DFT results

crystal, space group, case, method, result
TaW₂MoAs₄, "Pmm2, #25", -, rev-vdW-DF2, density of states N(E) averaged over approximately EF ± 0.2 eV 0.528 states/eV per atom
L10 VIr, "P4/mmm, #123", shear strain of +1.8% between the [110] and [001] directions, TPSS, density of states N(E) averaged over approximately EF ± 0.2 eV 1.083 states/eV per atom; ⟨vF⟩ 4.453 10⁵ m/s; strain energy 2.338 meV per atom; shear stress component 3.006 GPa